First-principles data

[DFT (r2SCAN)] PaV3O6 (R3) (remark: without LO-TO splitting): top optical phonon = 558 cm⁻¹
[r2SCAN, from the optical spectrum] AcNiZn2 (Pnma): plasma energy of the free electrons = 2.90 eV
[DFT (r2SCAN)] indium tin sulfide (In10SnS14) (Pm): volume = 23.9 Å³ per atom
[hybrid DFT (HSE06)] calcium indium oxide (CaIn2O4) (Fd-3m): theoretical band gap = 3.57 eV [experiment: CaIn2O4 (Pnma): band gap 3.2 eV (powder, approximate, RuO2-loaded photocatalyst)]